{"compound": "YMgCu₄ intermetallic", "space_group": "F4̄3m, cubic", "method": "PBEsol", "remark": "not checked against measurements", "ρλ at constant λ [×10⁻¹⁶ Ω m²]": 12.8}
{"compound": "Zr₃Ga₅ intermetallic", "space_group": "Cmcm, orthorhombic", "system": "r2SCAN structure, axes b < a < c", "method": "LAK", "product of bulk resistivity and electron mean free path for current along a, with constant mean free path [×10⁻¹⁶ Ω m²]": 24.8, "ρλ along the b axis at constant λ [×10⁻¹⁶ Ω m²]": 24.9, "ρ₀λ product along c (constant mean free path approximation) [×10⁻¹⁶ Ω m²]": 19.9, "ρ·λ (constant-MFP model, with ρ taken as 3/Tr σ) [×10⁻¹⁶ Ω m²]": 22.9}
{"compound": "SrAu₅ intermetallic", "space_group": "P6/mmm, hexagonal", "system": "r2SCAN structure", "method": "r2SCAN + spin-orbit coupling", "product of bulk resistivity and electron mean free path for current along a, with constant mean free path [×10⁻¹⁶ Ω m²]": 19.8, "ρ₀λ product along c (constant mean free path approximation) [×10⁻¹⁶ Ω m²]": 9.47, "ρ·λ (constant-MFP model, with ρ taken as 3/Tr σ) [×10⁻¹⁶ Ω m²]": 14.5}
{"compound": "hafnium nickel phosphide HfNi₄P₂", "space_group": "P4₂/mnm, tetragonal", "system": "r2SCAN structure", "method": "LAK", "product of bulk resistivity and electron mean free path for current along a, with constant mean free path [×10⁻¹⁶ Ω m²]": 12.4, "ρ₀λ product along c (constant mean free path approximation) [×10⁻¹⁶ Ω m²]": 11.1, "ρ·λ (constant-MFP model, with ρ taken as 3/Tr σ) [×10⁻¹⁶ Ω m²]": 11.9}
{"compound": "zirconium aluminum carbide Zr₃Al₃C₅", "space_group": "P6₃/mmc, hexagonal", "system": "r2SCAN structure", "method": "r2SCAN + spin-orbit coupling", "product of bulk resistivity and electron mean free path for current along a, with constant mean free path [×10⁻¹⁶ Ω m²]": 22.4, "ρ₀λ product along c (constant mean free path approximation) [×10⁻¹⁶ Ω m²]": 1430, "ρ·λ (constant-MFP model, with ρ taken as 3/Tr σ) [×10⁻¹⁶ Ω m²]": 33.3}
{"compound": "YNiP", "space_group": "P63/mmc", "system": "r2SCAN structure", "method": "HSE06", "product of bulk resistivity and electron mean free path for current along a, with constant mean free path [×10⁻¹⁶ Ω m²]": 18.0, "ρ₀λ product along c (constant mean free path approximation) [×10⁻¹⁶ Ω m²]": 20.3, "ρ·λ (constant-MFP model, with ρ taken as 3/Tr σ) [×10⁻¹⁶ Ω m²]": 18.7}
{"compound": "Cu3Au-type Pd₃Sn", "system": "r2SCAN structure", "method": "LAK", "ρλ at constant λ [×10⁻¹⁶ Ω m²]": 36.1}
{"compound": "lanthanum iridium arsenide LaIr₂As₂", "space_group": "P4/nmm, tetragonal", "system": "r2SCAN structure", "method": "PBEsol", "product of bulk resistivity and electron mean free path for current along a, with constant mean free path [×10⁻¹⁶ Ω m²]": 16.9, "ρ₀λ product along c (constant mean free path approximation) [×10⁻¹⁶ Ω m²]": 27.6, "ρ·λ (constant-MFP model, with ρ taken as 3/Tr σ) [×10⁻¹⁶ Ω m²]": 19.4}
{"compound": "Li₂AgPb intermetallic", "space_group": "F4̄3m, cubic", "system": "r2SCAN structure", "method": "HSE06", "ρλ at constant λ [×10⁻¹⁶ Ω m²]": 12.8}
{"compound": "B2 MgAu", "space_group": "Pm3̄m, cubic", "system": "r2SCAN structure", "method": "r2SCAN", "ρλ at constant λ [×10⁻¹⁶ Ω m²]": 8.79}
{"compound": "L12 TiPt₃", "system": "r2SCAN structure", "method": "PBEsol", "ρλ at constant λ [×10⁻¹⁶ Ω m²]": 35.0}
{"compound": "moncheite (PtTe₂)", "system": "r2SCAN structure", "method": "r2SCAN", "remark": "without dispersion, so weakly bound layers or chains may lie too far apart", "product of bulk resistivity and electron mean free path for current along a, with constant mean free path [×10⁻¹⁶ Ω m²]": 24.8, "ρ₀λ product along c (constant mean free path approximation) [×10⁻¹⁶ Ω m²]": 22.2, "ρ·λ (constant-MFP model, with ρ taken as 3/Tr σ) [×10⁻¹⁶ Ω m²]": 23.9}
{"compound": "ZrBe₅ intermetallic", "space_group": "P6/mmm, hexagonal", "system": "r2SCAN structure", "method": "HSE06", "product of bulk resistivity and electron mean free path for current along a, with constant mean free path [×10⁻¹⁶ Ω m²]": 18.6, "ρ₀λ product along c (constant mean free path approximation) [×10⁻¹⁶ Ω m²]": 21.5, "ρ·λ (constant-MFP model, with ρ taken as 3/Tr σ) [×10⁻¹⁶ Ω m²]": 19.5}
{"compound": "HfNi₃ intermetallic", "space_group": "R3̄m, rhombohedral", "system": "r2SCAN structure", "method": "r2SCAN + spin-orbit coupling", "product of bulk resistivity and electron mean free path for current along a, with constant mean free path [×10⁻¹⁶ Ω m²]": 61.3, "ρ₀λ product along c (constant mean free path approximation) [×10⁻¹⁶ Ω m²]": 28.3, "ρ·λ (constant-MFP model, with ρ taken as 3/Tr σ) [×10⁻¹⁶ Ω m²]": 44.1}
{"compound": "D022 TaNi3", "space_group": "I4/mmm", "system": "r2SCAN structure", "method": "HSE06", "product of bulk resistivity and electron mean free path for current along a, with constant mean free path [×10⁻¹⁶ Ω m²]": 11.8, "ρ₀λ product along c (constant mean free path approximation) [×10⁻¹⁶ Ω m²]": 18.4, "ρ·λ (constant-MFP model, with ρ taken as 3/Tr σ) [×10⁻¹⁶ Ω m²]": 13.4}
{"compound": "L10 CuAu", "space_group": "P4/mmm, tetragonal", "method": "r2SCAN + spin-orbit coupling", "remark": "not checked against measurements; the lattice has imaginary phonons at 295 K in one or more functionals", "product of bulk resistivity and electron mean free path for current along a, with constant mean free path [×10⁻¹⁶ Ω m²]": 8.01, "ρ₀λ product along c (constant mean free path approximation) [×10⁻¹⁶ Ω m²]": 8.88, "direction-averaged ρ₀λ product (constant mean free path approximation) [×10⁻¹⁶ Ω m²]": 8.28}
{"compound": "Y₅Si₃H", "space_group": "P6₃/mcm, hexagonal", "system": "r2SCAN structure", "method": "r2SCAN + spin-orbit coupling", "remark": "a lower, magnetic state may exist", "product of bulk resistivity and electron mean free path for current along a, with constant mean free path [×10⁻¹⁶ Ω m²]": 42.7, "ρ₀λ product along c (constant mean free path approximation) [×10⁻¹⁶ Ω m²]": 21.5, "ρ·λ (constant-MFP model, with ρ taken as 3/Tr σ) [×10⁻¹⁶ Ω m²]": 32.2}
{"compound": "Lu5Si3C", "space_group": "P63/mcm", "system": "r2SCAN structure", "method": "r2SCAN", "product of bulk resistivity and electron mean free path for current along a, with constant mean free path [×10⁻¹⁶ Ω m²]": 46.1, "ρ₀λ product along c (constant mean free path approximation) [×10⁻¹⁶ Ω m²]": 14.4, "ρ·λ (constant-MFP model, with ρ taken as 3/Tr σ) [×10⁻¹⁶ Ω m²]": 26.6}
{"compound": "lithium copper arsenide Li₂CuAs", "space_group": "P6₃/mmc, hexagonal", "system": "r2SCAN structure", "method": "r2SCAN", "product of bulk resistivity and electron mean free path for current along a, with constant mean free path [×10⁻¹⁶ Ω m²]": 47.3, "ρ₀λ product along c (constant mean free path approximation) [×10⁻¹⁶ Ω m²]": 164, "ρ·λ (constant-MFP model, with ρ taken as 3/Tr σ) [×10⁻¹⁶ Ω m²]": 62.0}
{"compound": "Mg₂Cu intermetallic", "space_group": "Fddd, orthorhombic", "system": "with a the shortest axis and c the longest", "method": "HSE06", "remark": "not checked against measurements", "product of bulk resistivity and electron mean free path for current along a, with constant mean free path [×10⁻¹⁶ Ω m²]": 11.8, "ρλ along the b axis at constant λ [×10⁻¹⁶ Ω m²]": 14.2, "ρ₀λ product along c (constant mean free path approximation) [×10⁻¹⁶ Ω m²]": 16.7, "direction-averaged ρ₀λ product (constant mean free path approximation) [×10⁻¹⁶ Ω m²]": 14.0}
{"compound": "LuB₂C₂", "space_group": "P4/mbm, tetragonal", "system": "r2SCAN structure", "method": "HSE06", "product of bulk resistivity and electron mean free path for current along a, with constant mean free path [×10⁻¹⁶ Ω m²]": 15.7, "ρ₀λ product along c (constant mean free path approximation) [×10⁻¹⁶ Ω m²]": 13.6, "ρ·λ (constant-MFP model, with ρ taken as 3/Tr σ) [×10⁻¹⁶ Ω m²]": 14.9}
{"compound": "niobium rhenium silicide NbReSi", "space_group": "Ima2, orthorhombic", "system": "r2SCAN structure, axes c < a < b", "method": "LAK", "product of bulk resistivity and electron mean free path for current along a, with constant mean free path [×10⁻¹⁶ Ω m²]": 37.2, "ρλ along the b axis at constant λ [×10⁻¹⁶ Ω m²]": 38.4, "ρ₀λ product along c (constant mean free path approximation) [×10⁻¹⁶ Ω m²]": 49.0, "ρ·λ (constant-MFP model, with ρ taken as 3/Tr σ) [×10⁻¹⁶ Ω m²]": 40.9}
{"compound": "Cu3Al", "space_group": "Pmmn", "system": "with the a axis shorter than b", "method": "r2SCAN + spin-orbit coupling", "remark": "not checked against measurements", "product of bulk resistivity and electron mean free path for current along a, with constant mean free path [×10⁻¹⁶ Ω m²]": 6.78, "ρλ along the b axis at constant λ [×10⁻¹⁶ Ω m²]": 8.59, "ρ₀λ product along c (constant mean free path approximation) [×10⁻¹⁶ Ω m²]": 7.95, "direction-averaged ρ₀λ product (constant mean free path approximation) [×10⁻¹⁶ Ω m²]": 7.70}
{"compound": "MgAg₂Zn intermetallic", "space_group": "Fm3̄m, cubic", "method": "LAK", "remark": "not checked against measurements", "ρλ at constant λ [×10⁻¹⁶ Ω m²]": 8.78}
{"compound": "Sc₂Ni intermetallic", "space_group": "Fd3̄m, cubic", "system": "r2SCAN structure", "method": "PBEsol", "ρλ at constant λ [×10⁻¹⁶ Ω m²]": 69.5}
{"compound": "rhenium carbide Re₂C", "space_group": "P6₃/mmc, hexagonal", "method": "RPBE", "remark": "not checked against measurements", "product of bulk resistivity and electron mean free path for current along a, with constant mean free path [×10⁻¹⁶ Ω m²]": 16.2, "ρ₀λ product along c (constant mean free path approximation) [×10⁻¹⁶ Ω m²]": 6.79, "direction-averaged ρ₀λ product (constant mean free path approximation) [×10⁻¹⁶ Ω m²]": 11.1}
{"compound": "LaNiSn", "space_group": "Pnma", "system": "r2SCAN structure, axes b < c < a", "method": "PBEsol", "product of bulk resistivity and electron mean free path for current along a, with constant mean free path [×10⁻¹⁶ Ω m²]": 18.2, "ρλ along the b axis at constant λ [×10⁻¹⁶ Ω m²]": 20.8, "ρ₀λ product along c (constant mean free path approximation) [×10⁻¹⁶ Ω m²]": 28.7, "ρ·λ (constant-MFP model, with ρ taken as 3/Tr σ) [×10⁻¹⁶ Ω m²]": 21.8}
{"compound": "Zr5CuBi3", "space_group": "P63/mcm", "system": "r2SCAN structure", "method": "LAK", "product of bulk resistivity and electron mean free path for current along a, with constant mean free path [×10⁻¹⁶ Ω m²]": 39.7, "ρ₀λ product along c (constant mean free path approximation) [×10⁻¹⁶ Ω m²]": 13.7, "ρ·λ (constant-MFP model, with ρ taken as 3/Tr σ) [×10⁻¹⁶ Ω m²]": 24.3}
{"compound": "zirconium tin sulfide Zr₅Sn₃S", "space_group": "P6₃/mcm, hexagonal", "system": "r2SCAN structure", "method": "PBEsol", "product of bulk resistivity and electron mean free path for current along a, with constant mean free path [×10⁻¹⁶ Ω m²]": 40.8, "ρ₀λ product along c (constant mean free path approximation) [×10⁻¹⁶ Ω m²]": 18.3, "ρ·λ (constant-MFP model, with ρ taken as 3/Tr σ) [×10⁻¹⁶ Ω m²]": 29.0}
{"compound": "Li₇Sn₂ intermetallic", "space_group": "Cmmm, orthorhombic", "system": "r2SCAN structure, axes c < a < b", "method": "LAK", "product of bulk resistivity and electron mean free path for current along a, with constant mean free path [×10⁻¹⁶ Ω m²]": 51.9, "ρλ along the b axis at constant λ [×10⁻¹⁶ Ω m²]": 115, "ρ₀λ product along c (constant mean free path approximation) [×10⁻¹⁶ Ω m²]": 27.1, "ρ·λ (constant-MFP model, with ρ taken as 3/Tr σ) [×10⁻¹⁶ Ω m²]": 46.3}
{"compound": "breithauptite (NiSb)", "space_group": "P6₃/mmc, hexagonal", "method": "r2SCAN", "remark": "not checked against measurements", "product of bulk resistivity and electron mean free path for current along a, with constant mean free path [×10⁻¹⁶ Ω m²]": 9.93, "ρ₀λ product along c (constant mean free path approximation) [×10⁻¹⁶ Ω m²]": 10.4, "direction-averaged ρ₀λ product (constant mean free path approximation) [×10⁻¹⁶ Ω m²]": 10.1}
{"compound": "CaPtSb", "space_group": "Pnma", "system": "r2SCAN structure, axes b < a < c", "method": "PBEsol", "product of bulk resistivity and electron mean free path for current along a, with constant mean free path [×10⁻¹⁶ Ω m²]": 26.1, "ρλ along the b axis at constant λ [×10⁻¹⁶ Ω m²]": 12.8, "ρ₀λ product along c (constant mean free path approximation) [×10⁻¹⁶ Ω m²]": 25.6, "ρ·λ (constant-MFP model, with ρ taken as 3/Tr σ) [×10⁻¹⁶ Ω m²]": 19.3}